Calculated properties

27H-CSi, -0.5% biaxial strain in the (0001) plane | r²SCAN+D3(BJ)-ATM | energy relative to the unstrained cell 1.025 meV/atom | mean in-plane stress, positive in tension -3.234 GPa
tetragonal Ru3ZnZr8 (P4/mmm) | PBEsol (remark: without LO-TO splitting) | top optical phonon 238 cm-1
rock salt CHf (Fm-3m) | BLYP | volume 13.0 Å³/atom
monoclinic C2H6Mg (P21/c) | rVV10 | energy of formation -0.16 eV/atom
rhombohedral Al3Ir3Si (R-3m) | HSE06 | calculated band gap 0.00 eV
trigonal CdGaPt4Y2 (P-3m1) | OFR2 | density of states within about 0.2 eV of the Fermi level 0.427 states/eV per atom
Ti3Ir2NiAl2Si (Amm2) | SevenNet-l3i5 (machine-learned potential) | volume 14.3 Å³/atom
trigonal MnO6SeSr (P312) | r²SCAN | energy of formation -1.83 eV/atom
triclinic In2Mg3N8P2Zn (P1) | HSE06 (remark: doubtful) | hole mass (harmonic mean over directions) 1.294 m_e
tetragonal Au4Ca5Mg (P4/mmm), +2.4% uniaxial strain along [001], other dimensions held | SevenNet-0 (machine-learned potential) | energy relative to the unstrained cell 2.040 meV/atom | uniaxial stress, positive in tension 1.068 GPa
Ca2AgHgAs2 (P-6m2) | SCAN | density of states within about 0.2 eV of the Fermi level 0.218 states/eV per atom
rhombohedral FeHf2N (R3m) | MACE-MPA-0 (machine-learned potential) | energy of formation -0.83 eV/atom
tetragonal Al5FeHf (P4/mmm), at 2.5 GPa | HSE06 | density of states within about 0.2 eV of the Fermi level 0.278 states/eV per atom
tetragonal AsCuHfSi (P4/nmm) | HSE06 | density of states within about 0.2 eV of the Fermi level 0.091 states/eV per atom
trigonal As2In3Sb (P-3m1), +2.4% uniaxial strain along [0001], other dimensions held | PBEsol | calculated band gap 0.00 eV
monoclinic AlCoPt (C2/m) | LDA (remark: doubtful: it includes the strain energy of another functional's geometry) | energy of formation -0.61 eV/atom
trigonal Mo2V (P-3m1) | MS0 | energy of formation -0.13 eV/atom
tetragonal AgBaO4P (P-42c) | LAK | energy of formation -2.36 eV/atom
C18H12N4 (P-1), at 0.5 GPa | rVV10 | mean electron mass 1.12 m_e
monoclinic S2Sn (P21/c) | rev-vdW-DF2 | volume 27.1 Å³/atom
tetragonal FeMn4Ni4Pt (P4mm), +0.8% biaxial strain in the (001) plane | PBEsol | volume 12.1 Å³/atom
orthorhombic MoSi4Ta2Ti (Pmm2), +1% uniaxial strain along [010] | TM | density of states within about 0.2 eV of the Fermi level 0.425 states/eV per atom
monoclinic Ag2As2CuFr3 (C2/m) | HSE06 | mean electron mass 0.23 m_e
hexagonal AsCoFe (P-62m) | LDA | energy of formation -0.18 eV/atom
infinite-layer CuO2Sr, -3.6% biaxial strain in the (100) plane, other dimensions held | LDA | density of states within about 0.2 eV of the Fermi level 0.167 states/eV per atom | mean Fermi velocity 6.982 10⁵ m/s | energy relative to the unstrained cell 36.14 meV/atom | mean in-plane stress, positive in tension -13.76 GPa
WMoPd4 (P4/mmm) | PBEsol | density of states within about 0.2 eV of the Fermi level 0.748 states/eV per atom
tetragonal AlO2SY (P4mm), -1.2% biaxial strain in the (001) plane | HSE06 | onset of strong absorption (10 per μm) 5.597 eV | reflectance at 589 nm 12.11 % | refractive index at 589 nm 2.067 | extinction coefficient at 589 nm 0.000 | refractive index at 193 nm 2.822 | extinction coefficient at 193 nm 0.426
tetragonal CORb (I4/mmm) | mTASK | median energy of the optical transitions 14.27 eV
monoclinic Cs2S3Si (C2/m), +3% uniaxial strain along [100], other dimensions held | HSE06 (remark: doubtful) | hole mass (harmonic mean over directions) 2.512 m_e
tetragonal AlGaS4Sr (P4/nbm) | PET-OMat-S (machine-learned potential) | volume 24.3 Å³/atom
tetragonal Ag2Au2Cu (I4mm) | PBEsol (remark: doubtful) | density of states within about 0.2 eV of the Fermi level 0.257 states/eV per atom
WMo2ReS8, sheet, +2% uniaxial strain along a shortest lattice vector | GFN1-xTB (tight binding) | density of states within about 0.2 eV of the Fermi level 0.308 states/eV per atom | energy relative to the unstrained cell 2.755 meV/atom | uniaxial stress, positive in tension 1.521 N/m